Simulation summary

Calculations on AgTa2S4 [P3m1] with r2SCAN+rVV10 yield an imaginary part of the interband dielectric function at 0.5 eV of 0.12, an imaginary part of the interband dielectric function at 0.75 eV of 0.00, an imaginary part of the interband dielectric function at 1 eV of 0.01, an imaginary part of the interband dielectric function at 1.25 eV of 1.7, an imaginary part of the interband dielectric function at 1.5 eV of 4.0 and an imaginary part of the interband dielectric function at 2 eV of 3.7.

Calculations on Mg$_2$MoGa$_3$ [Cmcm] with r2SCAN yield an imaginary part of the interband dielectric function at 3 eV of 16 and an imaginary part of the interband dielectric function at 5 eV of 13.

Calculations on SrAuSn$_4$ [Cmcm] with r2SCAN yield an imaginary part of the interband dielectric function at 3 eV of 13 and an imaginary part of the interband dielectric function at 5 eV of 4.1.

Calculations on Ti2Pt9Zn [P4/mmm] with r2SCAN yield an imaginary part of the interband dielectric function at 0.5 eV of 23, an imaginary part of the interband dielectric function at 0.75 eV of 30, an imaginary part of the interband dielectric function at 1 eV of 42, an imaginary part of the interband dielectric function at 1.25 eV of 46, an imaginary part of the interband dielectric function at 1.5 eV of 39 and an imaginary part of the interband dielectric function at 2 eV of 46.

With r2SCAN, we obtain for La$_2$LuS$_3$ [P$\bar{3}$m1] an imaginary part of the interband dielectric function at 0.5 eV of 38, an imaginary part of the interband dielectric function at 0.75 eV of 13, an imaginary part of the interband dielectric function at 1 eV of 5.5, an imaginary part of the interband dielectric function at 1.25 eV of 2.9, an imaginary part of the interband dielectric function at 1.5 eV of 2.1 and an imaginary part of the interband dielectric function at 2 eV of 2.3.

With r2SCAN, we obtain for Sr$_2$Ru$_2$Si$_2$C [C2/m] an imaginary part of the interband dielectric function at 0.5 eV of 21, an imaginary part of the interband dielectric function at 0.75 eV of 16, an imaginary part of the interband dielectric function at 1 eV of 16, an imaginary part of the interband dielectric function at 1.25 eV of 14, an imaginary part of the interband dielectric function at 1.5 eV of 11 and an imaginary part of the interband dielectric function at 2 eV of 14.

With r2SCAN, we obtain for SrPd$_9$Pt$_3$ [C2/m] an imaginary part of the interband dielectric function at 3 eV of 11 and an imaginary part of the interband dielectric function at 5 eV of 5.3.

With r2SCAN, we obtain for TiNi4Al3 [P4/mmm] an imaginary part of the interband dielectric function at 0.5 eV of 32, an imaginary part of the interband dielectric function at 0.75 eV of 23, an imaginary part of the interband dielectric function at 1 eV of 22, an imaginary part of the interband dielectric function at 1.25 eV of 18, an imaginary part of the interband dielectric function at 1.5 eV of 11 and an imaginary part of the interband dielectric function at 2 eV of 17.

Calculations on Ca2RhGa6 [C2/m] with r2SCAN yield an imaginary part of the interband dielectric function at 0.5 eV of 47, an imaginary part of the interband dielectric function at 0.75 eV of 42, an imaginary part of the interband dielectric function at 1 eV of 51, an imaginary part of the interband dielectric function at 1.25 eV of 42, an imaginary part of the interband dielectric function at 1.5 eV of 31 and an imaginary part of the interband dielectric function at 2 eV of 27.

With r2SCAN, we obtain for VFe$_5$ [P4/mmm] an imaginary part of the interband dielectric function at 0.5 eV of 82, an imaginary part of the interband dielectric function at 0.75 eV of 48, an imaginary part of the interband dielectric function at 1 eV of 40, an imaginary part of the interband dielectric function at 1.25 eV of 32, an imaginary part of the interband dielectric function at 1.5 eV of 27 and an imaginary part of the interband dielectric function at 2 eV of 23.

With r2SCAN, we obtain for VCrFeSi [F$\bar{4}$3m] an imaginary part of the interband dielectric function at 0.5 eV of 18, an imaginary part of the interband dielectric function at 0.75 eV of 26, an imaginary part of the interband dielectric function at 1 eV of 16, an imaginary part of the interband dielectric function at 1.25 eV of 21, an imaginary part of the interband dielectric function at 1.5 eV of 21 and an imaginary part of the interband dielectric function at 2 eV of 29.

Calculations on TiMnRhIr [F-43m] with r2SCAN yield an imaginary part of the interband dielectric function at 3 eV of 26 and an imaginary part of the interband dielectric function at 5 eV of 12.

With r2SCAN, we obtain for La$_2$Pt$_3$Zn$_4$In [P$\bar{4}$m2] an imaginary part of the interband dielectric function at 3 eV of 11 and an imaginary part of the interband dielectric function at 5 eV of 6.2.

Calculations on Pt$_2$PdSb [P4/mmm] with r2SCAN yield an imaginary part of the interband dielectric function at 3 eV of 17 and an imaginary part of the interband dielectric function at 5 eV of 8.2.

Calculations on Hf$_2$PS [R3m] with r2SCAN yield an imaginary part of the interband dielectric function at 3 eV of 6.1 and an imaginary part of the interband dielectric function at 5 eV of 8.3.

Calculations on Hf$_2$In$_2$C [R$\bar{3}$m] with r2SCAN yield an imaginary part of the interband dielectric function at 0.5 eV of 23, an imaginary part of the interband dielectric function at 0.75 eV of 28, an imaginary part of the interband dielectric function at 1 eV of 17, an imaginary part of the interband dielectric function at 1.25 eV of 12, an imaginary part of the interband dielectric function at 1.5 eV of 17 and an imaginary part of the interband dielectric function at 2 eV of 19.

Calculations on Al8Ge [I4/mmm] with r2SCAN yield an imaginary part of the interband dielectric function at 0.5 eV of 214, an imaginary part of the interband dielectric function at 0.75 eV of 104, an imaginary part of the interband dielectric function at 1 eV of 68, an imaginary part of the interband dielectric function at 1.25 eV of 38, an imaginary part of the interband dielectric function at 1.5 eV of 37 and an imaginary part of the interband dielectric function at 2 eV of 30.

Calculations on CaYIn$_2$ [P4/mmm] with r2SCAN yield an imaginary part of the interband dielectric function at 3 eV of 8.9 and an imaginary part of the interband dielectric function at 5 eV of 5.2.

With r2SCAN, we obtain for Ca$_2$La$_2$Ru [P4/mmm] an imaginary part of the interband dielectric function at 0.5 eV of 57, an imaginary part of the interband dielectric function at 0.75 eV of 40, an imaginary part of the interband dielectric function at 1 eV of 33, an imaginary part of the interband dielectric function at 1.25 eV of 22, an imaginary part of the interband dielectric function at 1.5 eV of 20 and an imaginary part of the interband dielectric function at 2 eV of 15.

Calculations on Sr$_3$Au$_4$Al$_4$ [I$\bar{4}$3m] with r2SCAN yield an imaginary part of the interband dielectric function at 3 eV of 7.6 and an imaginary part of the interband dielectric function at 5 eV of 5.5.

With r2SCAN, we obtain for FeRhPt2 [Cmmm] an imaginary part of the interband dielectric function at 3 eV of 14 and an imaginary part of the interband dielectric function at 5 eV of 6.0.

With r2SCAN, we obtain for InGa$_2$ [P6$_3$/mmc] an imaginary part of the interband dielectric function at 3 eV of 4.7 and an imaginary part of the interband dielectric function at 5 eV of 1.1.

With r2SCAN, we obtain for Y$_4$ScAl$_2$ [R$\bar{3}$m] an imaginary part of the interband dielectric function at 3 eV of 10 and an imaginary part of the interband dielectric function at 5 eV of 5.2.

With r2SCAN, we obtain for TiCo$_4$Zn [F$\bar{4}$3m] an imaginary part of the interband dielectric function at 3 eV of 17 and an imaginary part of the interband dielectric function at 5 eV of 7.8.

With r2SCAN, we obtain for Hf$_6$PtBi [Pm$\bar{3}$] an imaginary part of the interband dielectric function at 0.5 eV of 98, an imaginary part of the interband dielectric function at 0.75 eV of 51, an imaginary part of the interband dielectric function at 1 eV of 51, an imaginary part of the interband dielectric function at 1.25 eV of 34, an imaginary part of the interband dielectric function at 1.5 eV of 37 and an imaginary part of the interband dielectric function at 2 eV of 28.

With r2SCAN, we obtain for Au$_4$InSn$_2$Bi [I4/mmm] an imaginary part of the interband dielectric function at 0.5 eV of 123, an imaginary part of the interband dielectric function at 0.75 eV of 63, an imaginary part of the interband dielectric function at 1 eV of 40, an imaginary part of the interband dielectric function at 1.25 eV of 25, an imaginary part of the interband dielectric function at 1.5 eV of 22 and an imaginary part of the interband dielectric function at 2 eV of 16.

With r2SCAN+rVV10, we obtain for AuIr2Te4 [Fd-3m] an imaginary part of the interband dielectric function at 3 eV of 14 and an imaginary part of the interband dielectric function at 5 eV of 9.9.

Calculations on La$_2$AuSe [Cmcm] with r2SCAN+rVV10 yield an imaginary part of the interband dielectric function at 3 eV of 4.3 and an imaginary part of the interband dielectric function at 5 eV of 7.8.

With r2SCAN+rVV10, we obtain for RbMo3Te3 [P63/m] an imaginary part of the interband dielectric function at 3 eV of 13 and an imaginary part of the interband dielectric function at 5 eV of 10.

With r2SCAN, we obtain for ZnGa$_3$Al$_4$ [Pmna] an imaginary part of the interband dielectric function at 3 eV of 5.6 and an imaginary part of the interband dielectric function at 5 eV of 1.1.

Calculations on ScInGe [Cmcm] with r2SCAN yield an imaginary part of the interband dielectric function at 3 eV of 18 and an imaginary part of the interband dielectric function at 5 eV of 8.8.

Calculations on Ni$_4$SiB [Pnma] with r2SCAN yield an imaginary part of the interband dielectric function at 3 eV of 12 and an imaginary part of the interband dielectric function at 5 eV of 8.3.